GGA-PBEsol predicts that CaY2InC (P4/mmm) (remark: doubtful) has a ħω_p,c of 2.221 eV and an out-of-plane (c-axis) ρλ product of 24.72 10⁻¹⁶ Ω m².

PBEsol+DMFT predicts that CoNiZr4 (I422) has a maximum dynamically screened moment of a d shell in the paramagnetic state of 0.156 μB, a largest instantaneous d-shell moment m_inst of 1.438 μB and a ratio of the quasiparticle effective mass to the band mass of 1.087.

optB88-vdW predicts that Ga2Hf3Ru4Sc3 (I4/mmm) (remark: doubtful: it includes the strain energy of another functional's geometry) has a mixing energy relative to Sc3Ru2Ga and Hf3Ru2Ga in the P4/mmm structure of -49.26 meV atom⁻¹.

GGA-PBEsol gives Ga2MgTe4 (I-4) a hole conductivity effective mass (directional harmonic mean) of 0.276 m0, an isotropic shear modulus μ (Hill approximation) of 15.59 GPa, a Hill-averaged Young's modulus of 39.62 GPa, a C11 of 40.97 GPa and a C12 of 17.23 GPa.

r2SCAN+D3(BJ) predicts that AuClS (P-1) (remark: without LO-TO splitting) has a maximum zone-center phonon frequency (no LO-TO splitting) of 445 cm^-1.

r2SCAN meta-GGA predicts that Cd2SeTe (R3m) (-2% uniaxial strain parallel to [0001]) has a ⟨ε⊥⟩ of 0.614 %.

AM05 gives NNbSiW (Pmm2) (remark: doubtful: it includes the strain energy of another functional's geometry) a ΔHf of -0.33 eV atom⁻¹.

GGA-PBEsol predicts that Rh3Pt6Zn2Cd (C2/m) has a cell volume per atom of 14.5 Å³ per atom.